First-principles data

Measurements on ScAlO3 (Pnma) find a density of 4.28 g/cm³ (perovskite). ScAlO3 perovskite (space group Pnma) was studied in r²SCAN, where its theoretical density equals 4.30 g/cm3, its E_compound − E_competing phases equals 14 meV atom⁻¹ and its cohesive energy equals 6.79 eV/atom.
In the lab, Cu5Si2S7 (monoclinic) shows a density of 4.1 g/cm³. Within r²SCAN, Cu5Si2S7 (space group Cc) is found to have a theoretical density of 4.07 g/cm3, an E_compound − E_competing phases of 8 meV atom⁻¹, a cohesive energy of 4.08 eV/atom and an electronic density of states at the Fermi level N(E_F) of 0.53 per eV per atom.
GdHg8Zn7PSe8S7 (space group R3m) was studied in r2SCAN+rVV10, where its theoretical density equals 6.61 g/cm3, its E_compound − E_competing phases equals 151 meV atom⁻¹ and its cohesive energy equals 2.70 eV/atom.
CsTaAs2 (space group C2/c) was studied in r²SCAN, where its theoretical density equals 5.02 g/cm3, its E_compound − E_competing phases equals 192 meV atom⁻¹ and its cohesive energy equals 4.02 eV/atom.
Within r²SCAN, Pt2Al (space group Pnma) is found to have a theoretical density of 15.82 g/cm3, an E_compound − E_competing phases of -11 meV atom⁻¹, a cohesive energy of 5.89 eV/atom and an electronic density of states at the Fermi level N(E_F) of 0.36 per eV per atom.
Within r²SCAN, Cu2Mo4O13 (space group P-1) is found to have a theoretical density of 4.26 g/cm3, an E_compound − E_competing phases of 38 meV atom⁻¹ and a cohesive energy of 5.33 eV/atom.
Within r2SCAN+U, Mg3Ge3V2O12 (space group I2_12_12_1) is found to have a theoretical density of 4.64 g/cm3 and an E_compound − E_competing phases of 21 meV atom⁻¹.
Within r²SCAN, RhIrP (space group F-43m) is found to have a theoretical density of 12.84 g/cm3, an E_compound − E_competing phases of -5 meV atom⁻¹, a cohesive energy of 5.98 eV/atom and an electronic density of states at the Fermi level N(E_F) of 0.27 per eV per atom.
Within r2SCAN+U, Si3O5 (space group P1) is found to have a theoretical density of 2.61 g/cm3.
L12 Pt3Ga (space group Pm-3m) was studied in r²SCAN, where its theoretical density equals 18.23 g/cm3, its E_compound − E_competing phases equals 21 meV atom⁻¹, its cohesive energy equals 5.43 eV/atom and its electronic density of states at the Fermi level N(E_F) equals 0.68 per eV per atom.
Cs2AgInCl6 double perovskite (space group Fm-3m) was studied in r2SCAN+rVV10, where its theoretical density equals 4.11 g/cm3, its E_compound − E_competing phases equals -20 meV atom⁻¹ and its cohesive energy equals 3.28 eV/atom.
Ti2MoTc2 (space group R-3m) was studied in r²SCAN, where its theoretical density equals 8.57 g/cm3, its E_compound − E_competing phases equals 118 meV atom⁻¹, its cohesive energy equals 5.85 eV/atom and its electronic density of states at the Fermi level N(E_F) equals 0.53 per eV per atom.
Within r²SCAN, TiTaS4 (space group Cc) is found to have a theoretical density of 4.72 g/cm3, an E_compound − E_competing phases of 41 meV atom⁻¹, a cohesive energy of 5.36 eV/atom and an electronic density of states at the Fermi level N(E_F) of 0.42 per eV per atom.
Ti2GaAl4Ge (space group C2/m) was studied in r²SCAN, where its theoretical density equals 4.62 g/cm3, its E_compound − E_competing phases equals -1 meV atom⁻¹, its cohesive energy equals 4.24 eV/atom and its electronic density of states at the Fermi level N(E_F) equals 0.27 per eV per atom.
Within r2SCAN+rVV10, BiAs (space group R3) is found to have a theoretical density of 7.86 g/cm3, an E_compound − E_competing phases of 89 meV atom⁻¹, a cohesive energy of 2.76 eV/atom and an electronic density of states at the Fermi level N(E_F) of 0.14 per eV per atom.
ErGeSe3 (space group R-3) was studied in HSE06+D3, where its theoretical density equals 6.24 g/cm3 and its E_compound − E_competing phases equals 40 meV atom⁻¹.
Ta2BSe2 (space group R-3m) was studied in r2SCAN+rVV10, where its theoretical density equals 10.13 g/cm3, its E_compound − E_competing phases equals 139 meV atom⁻¹, its cohesive energy equals 6.46 eV/atom and its electronic density of states at the Fermi level N(E_F) equals 0.46 per eV per atom.
Within r2SCAN+rVV10, Ba6Ti4O13(O2) (space group P4/nmm) is found to have a theoretical density of 5.99 g/cm3, an E_compound − E_competing phases of 13 meV atom⁻¹ and a cohesive energy of 6.31 eV/atom.
Within r²SCAN, Ga2SnO4 (space group Ama2) is found to have a theoretical density of 5.13 g/cm3, an E_compound − E_competing phases of 69 meV atom⁻¹ and a cohesive energy of 4.72 eV/atom.
LaAgTi2O6 (space group R32) was studied in r²SCAN, where its theoretical density equals 6.25 g/cm3, its E_compound − E_competing phases equals 46 meV atom⁻¹ and its cohesive energy equals 6.30 eV/atom.
Within r2SCAN+U, elpasolite Cs2NaCeF6 is found to have a theoretical density of 4.62 g/cm3 and an E_compound − E_competing phases of 3 meV atom⁻¹.
Within r2SCAN+rVV10, Li7Ag5Sc4Sn4O20 (space group C2/m) is found to have a theoretical density of 5.55 g/cm3, an E_compound − E_competing phases of 35 meV atom⁻¹ and a cohesive energy of 5.04 eV/atom.
BaSrLuH7 (space group C2/c) was studied in r²SCAN, where its theoretical density equals 4.71 g/cm3, its E_compound − E_competing phases equals 87 meV atom⁻¹ and its cohesive energy equals 3.02 eV/atom.
Within r2SCAN+rVV10, CsBa2LaPt2Zn2C12 (space group P-3m1) is found to have a theoretical density of 6.27 g/cm3, an E_compound − E_competing phases of 6 meV atom⁻¹, a cohesive energy of 6.22 eV/atom and an electronic density of states at the Fermi level N(E_F) of 0.27 per eV per atom.
Y2ScInN4 (space group P2/c) was studied in r²SCAN, where its theoretical density equals 6.13 g/cm3, its E_compound − E_competing phases equals 83 meV atom⁻¹ and its cohesive energy equals 5.69 eV/atom.
Within r2SCAN+rVV10, TiSn6O8 (space group F-43m) is found to have a theoretical density of 5.00 g/cm3, an E_compound − E_competing phases of 96 meV atom⁻¹ and a cohesive energy of 4.99 eV/atom.
InGa3Sb3As (space group R3m) was studied in r2SCAN+rVV10, where its theoretical density equals 5.59 g/cm3, its E_compound − E_competing phases equals 15 meV atom⁻¹ and its cohesive energy equals 3.15 eV/atom.
Within r²SCAN, Sr3Ru8O16 (space group P-1) is found to have a theoretical density of 6.05 g/cm3, an E_compound − E_competing phases of 126 meV atom⁻¹, a cohesive energy of 5.23 eV/atom and an electronic density of states at the Fermi level N(E_F) of 0.17 per eV per atom.
Hf3C2P2 (space group P-3m1) was studied in r²SCAN, where its theoretical density equals 9.86 g/cm3, its E_compound − E_competing phases equals 222 meV atom⁻¹, its cohesive energy equals 6.78 eV/atom and its electronic density of states at the Fermi level N(E_F) equals 0.28 per eV per atom.
Within r²SCAN, Hf3CuBe5 (space group P-62m) is found to have a theoretical density of 8.85 g/cm3, a cohesive energy of 4.84 eV/atom and an electronic density of states at the Fermi level N(E_F) of 0.385 per eV per atom.
Ni3InBi (space group Pnma) was studied in HSE, where its theoretical density equals 10.65 g/cm3 and its E_compound − E_competing phases equals 52 meV atom⁻¹.
Within r²SCAN, La2W2O9 (space group Pbcn) is found to have a theoretical density of 7.18 g/cm3, an E_compound − E_competing phases of 106 meV atom⁻¹ and a cohesive energy of 6.73 eV/atom.